initially bare Al(110), after adsorbing 17.8 N per nm², 0.90 nm² cell
functional: r2SCAN+rVV10
remark: a rebuilt layer, which a real surface needn't reach; from a provisional projection
mean ICOHP before the modification step for the back bonds to aluminum that remain intact, at a lifted surface aluminum atom bonded to 3 of the added nitrogen atoms: -2.13 eV
average ICOHP of the intact back bonds to Al after modification, for a lifted surface Al atom bonded to 3 added N: -0.58 eV